Q: What does DFT-PBEsol give for Y substituting for La in MgLa2TiO6 (P21/c) (1 in 8)?
A: The lattice parameter a is 5.495 angstrom, the lattice parameter b is 5.585 angstrom, the lattice constant c is 9.533 angstrom, the ⟨d⟩ from the doped site to its 8 NNs is 2.470 angstrom and the relative change in volume per atom is -0.679 %.

Q: What does DFT-r2SCAN give for InLa2Pd4Zn3 (P-4m2)?
A: The lattice parameter a is 4.370 angstrom and the lattice constant c is 10.57 angstrom.

Task: estimate the DFT-PBEsol result for Al2As5B4Sb (Cm).
Answer: lattice parameter a 13.35 angstrom, lattice parameter b 3.531 angstrom, lattice constant c 9.037 angstrom, mass density 4.806 g/cm^3, mean NN distance 2.155 angstrom and conventional unit cell angle β 105.6 °

Q: What does DFT-PBEsol give for CsVS3 (P-1)?
A: The lattice parameter a is 5.807 angstrom, the lattice parameter b is 7.066 angstrom, the lattice constant c is 7.769 angstrom, the mass density is 3.452 g/cm^3, the mean NN distance is 2.416 angstrom and the shortest interatomic distance d_min is 2.150 angstrom.

Task: estimate the DFT-PBEsol result for a Sb dopant on a P site (site 2 of 2) in Cu2MgO8P2 (P1) (1-in-8 replacement).
Answer: lattice parameter a 4.913 angstrom, lattice parameter b 5.348 angstrom, lattice constant c 6.354 angstrom, ⟨d⟩ from the doped site to its 4 NNs 1.891 angstrom and relative change in volume per atom 2.596 %

Q: What does DFT-r2SCAN give for a Ta dopant on a Ti site in GaIrMgTi (F-43m) (1-in-16 replacement)?
A: The lattice parameter a is 6.208 angstrom, the ⟨d⟩ from the doped site to its 8 NNs is 2.707 angstrom and the relative change in volume per atom is 0.275 %.

Task: estimate the DFT-r2SCAN result for LaCoGeN (P4/nmm).
Answer: lattice parameter a 3.857 angstrom and lattice constant c 8.530 angstrom

Q: What does DFT-HSE06 give for Au2BaS4Sn (I222)?
A: The lattice parameter a is 6.548 angstrom, the lattice parameter b is 8.110 angstrom, the lattice constant c is 8.202 angstrom, the mass density is 5.934 g/cm^3, the mean NN distance is 2.454 angstrom and the shortest interatomic distance d_min is 2.324 angstrom.
In the lab, Au2BaS4Sn (C2221) shows a density of 6.418 g/cm³ (X-ray density).

Task: estimate the r²SCAN+D3(BJ) result for Hf2SeTe3 (P-3m1).
Answer: lattice parameter a 7.816 angstrom, lattice constant c 6.700 angstrom, mass density 7.671 g/cm^3, mean NN distance 2.793 angstrom and mean nearest-neighbour (NN) distance of selenium for a coordination number of 3 2.683 angstrom

Q: What does DFT-r2SCAN give for an In dopant on a Mg site in MgNi4Sb (F-43m) (1-in-4 replacement)?
A: The lattice parameter a is 6.837 angstrom, the ⟨d⟩ from the doped site to its 16 NNs is 2.898 angstrom and the relative change in volume per atom is 1.351 %.

Task: estimate the DFT-r2SCAN result for W substituting for Ge in orthorhombic ZnGeN2 (Pna21) (1 in 8).
Answer: lattice parameter a 5.503 angstrom, lattice parameter b 6.446 angstrom, lattice constant c 5.215 angstrom, ⟨d⟩ from the doped site to its 4 NNs 1.975 angstrom and relative change in volume per atom 1.908 %

Q: What does DFT-r2SCAN give for a Ni dopant on a Si site in SeSiTh (I4/mmm) (1-in-10 replacement)?
A: The lattice parameter a is 4.021 angstrom, the lattice constant c is 17.56 angstrom, the ⟨d⟩ from the doped site to its 8 NNs is 2.788 angstrom and the relative change in volume per atom is -0.140 %.

Q: What does DFT-r2SCAN give for a Cd dopant on an In site in Cl4HgIn2Pb (C2/m) (1-in-6 replacement)?
A: The lattice parameter a is 12.53 angstrom, the lattice parameter b is 4.454 angstrom, the lattice constant c is 9.019 angstrom and the relative change in volume per atom is -4.036 %.

Task: estimate the DFT-r2SCAN result for BaPtTe (P63/mmc).
Answer: lattice parameter a 4.667 angstrom and lattice constant c 9.289 angstrom

Q: What does DFT-r2SCAN give for AgAuSn (F-43m)?
A: The lattice parameter a is 6.448 angstrom.

Task: estimate the DFT-r2SCAN result for an In dopant on a Mg site in GeMg3Rh3 (R-3m) (1-in-12 replacement).
Answer: lattice parameter a 8.488 angstrom, lattice constant c 5.424 angstrom, ⟨d⟩ from the doped site to its 12 NNs 2.871 angstrom and relative change in volume per atom 0.953 %

Task: estimate the DFT-PBEsol result for PPt3Se4Y8 (R-3m).
Answer: lattice parameter a 7.956 angstrom and lattice constant c 20.49 angstrom

Task: estimate the r²SCAN+D3(BJ) result for AtNTh (P4/nmm).
Answer: lattice parameter a 4.134 angstrom and lattice constant c 9.670 angstrom

Q: What does DFT-r2SCAN give for Au2SbSr2 (C2/m)?
A: The lattice parameter a is 9.969 angstrom, the lattice parameter b is 6.728 angstrom and the lattice constant c is 4.650 angstrom.

Q: What does DFT-r2SCAN give for IrMg3Y3Zn2 (P-62m)?
A: The lattice parameter a is 7.247 angstrom, the lattice constant c is 4.388 angstrom, the mass density is 5.512 g/cm^3, the mean NN distance is 2.835 angstrom and the shortest interatomic distance d_min is 2.782 angstrom.

Q: What does DFT-r2SCAN give for AgIn3Sb2Te2 (P-4m2)?
A: The lattice parameter a is 4.609 angstrom and the lattice constant c is 13.06 angstrom.

Q: What does DFT-PBEsol give for a slab cut parallel to the (100) plane of GePtSi2Zr2 (around 8 Å in thickness, indices relative to the ordered structure's axes)?
A: The lattice parameter a is 6.492 angstrom, the lattice parameter b is 7.530 angstrom, the mean NN distance is 2.537 angstrom and the geometric thickness (center to center of the outermost atoms) is 6.415 angstrom.

Q: What does DFT-PBEsol give for Li substituting for Sn (next to 3 S and 3 Te) in Pb4Sn3S2Te5 (P1) (1 in 6)?
A: The lattice parameter a is 4.325 angstrom, the lattice parameter b is 9.803 angstrom, the lattice constant c is 10.77 angstrom, the ⟨d⟩ from the doped site to its 6 NNs is 3.048 angstrom and the relative change in volume per atom is -2.113 %.

Task: estimate the r²SCAN+rVV10 result for a Sc dopant on a W site (next to 6 Se) in MoSe3Te5W3 (P3m1) (1-in-9 replacement).
Answer: lattice parameter a 3.494 angstrom, lattice constant c 27.33 angstrom, ⟨d⟩ from the doped site to its 6 NNs 2.694 angstrom and relative change in volume per atom 1.710 %

Task: estimate the DFT-HSE06 result for O3SnZn (Pnc2).
Answer: lattice parameter a 5.400 angstrom, lattice parameter b 7.787 angstrom, lattice constant c 5.244 angstrom, mass density 6.992 g/cm^3, mean NN distance 2.045 angstrom and shortest interatomic distance d_min 2.023 angstrom

Task: estimate the HSE06+D3 result for CaI2 (R-3m).
Answer: lattice parameter a 4.519 angstrom, lattice constant c 21.63 angstrom, mass density 3.827 g/cm^3, mean NN distance 3.144 angstrom and average interlayer spacing 7.211 angstrom
Experiment gives CaI2 (hexagonal, P-3m1) a density of 3.96 g/cm³.

Q: What does DFT-r2SCAN give for F5MgMo (C2/c) (remark: not the ground state)?
A: The lattice parameter a is 8.618 angstrom, the lattice parameter b is 6.393 angstrom and the lattice constant c is 7.507 angstrom.

Q: What does DFT-PBEsol give for Mn2Si2Tb (I4/mmm) (remark: not the ground state)?
A: The lattice parameter a is 3.844 angstrom and the lattice constant c is 10.17 angstrom.
As measured, it has a = 3.93, c = 10.468 Å (ThCr2Si2 type, powder, X-ray diffraction).

Q: What does DFT-r2SCAN give for a Pb dopant on a Sb site in a sheet of SbScSe3 (1-in-4 replacement)?
A: The lattice parameter a is 3.925 angstrom, the lattice parameter b is 7.058 angstrom, the geometric thickness (center to center of the outermost atoms) is 6.603 angstrom, the ⟨d⟩ from the doped site to its 3 NNs is 2.830 angstrom and the per-atom area change ΔA/A0 is 0.698 %.

Task: estimate the DFT-r2SCAN result for a P dopant on a Ge site (site 4 of 4) in GeSn (Cm) (1-in-16 replacement).
Answer: lattice parameter a 16.05 angstrom, lattice parameter b 4.344 angstrom, lattice constant c 7.459 angstrom, ⟨d⟩ from the doped site to its 4 NNs 2.614 angstrom and relative change in volume per atom -0.279 %

Q: What does DFT-r2SCAN give for an In dopant on a Ga site (8-fold site) in Ga3MgNi4 (R-3m) (1-in-12 replacement)?
A: The lattice parameter a is 4.132 angstrom, the lattice constant c is 20.24 angstrom, the ⟨d⟩ from the doped site to its 8 NNs is 2.583 angstrom and the relative change in volume per atom is 1.719 %.

Task: estimate the DFT-r2SCAN result for a S dopant on a Sb site in InSb (P3m1) (1-in-18 replacement).
Answer: lattice parameter a 4.629 angstrom, lattice constant c 7.542 angstrom, ⟨d⟩ from the doped site to its 4 NNs 2.709 angstrom and relative change in volume per atom -0.584 %